Simulation summary

compound & space group & case & method & result & observed \\
\hline
Hf3CN2 & C2/c & F substituting for N (site 1 of 2), 1 in 12 & DFT-PBE & electronic density of states near the Fermi level (within about 0.4 eV) 0.256 states/eV per atom & - \\
TaWMoAsP$_2$ & Cm & - & DFT (LDA) & electronic density of states near the Fermi level (within about 0.4 eV) 0.418 states/eV per atom; formation energy referenced to the Amm2 phases of TaWMoP$_3$ and TaWMoAs$_3$ 17.11 meV per atom & - \\
TiSnSe$_4$ & P$\bar{3}$m1 & neutral Se vacancy (next to 3 Ti), cell size N$_{atoms}$ = 24 & revTPSS & electronic density of states near the Fermi level (within about 0.4 eV) 0.369 states/eV per atom & - \\
Ti$_3$Ta$_2$Si$_3$ & Ama2 & - & DFT-r2SCAN & electronic density of states near the Fermi level (within about 0.4 eV) 0.709 states/eV per atom & - \\
AuMnSn & F-43m & neutral Sn vacancy, 24-atom cell & DFT-PBE & electronic density of states near the Fermi level (within about 0.4 eV) 0.370 states/eV per atom; DOS spin polarization near E$_F$ 1.77 %; total magnetic moment per cell 32.96 Bohr magnetons; maximum local spin moment 4.132 Bohr magnetons & - \\
SnGe$_2$ & Cm & - & PBE+D3(BJ) & electronic density of states near the Fermi level (within about 0.4 eV) 0.093 states/eV per atom & - \\
CsW$_3$O$_9$ & P6/mmm & - & DFT-PBE & electronic density of states near the Fermi level (within about 0.4 eV) 0.121 states/eV per atom & - \\
NiAs-type chromium monotelluride & - & - & DFT-PBE & electronic density of states near the Fermi level (within about 0.4 eV) 0.583 states/eV per atom; DOS spin polarization near E$_F$ 48.04 %; maximum local spin moment 3.361 Bohr magnetons & ordered moment = 2.45 μB (NiAs type, for Cr) \\